{"compound": "free-standing (111) slab of cubic (Fm-3m) HfO₂ with 5 cation layers", "system": "H₂O adsorbed on both faces, 2 per 44 Å² on each", "method": "r2SCAN+rVV10", "remark": "not checked against measurements; the film left that phase as it relaxed, and what it became depends on the search", "surface excess energy per unit area relative to the parent crystal and gaseous H₂O at 0 K, averaged over both sides [J m⁻²]": 0.114, "energy with respect to the bulk monoclinic (P21/c) phase and isolated H₂O at 0 K [meV per cation]": 234.4}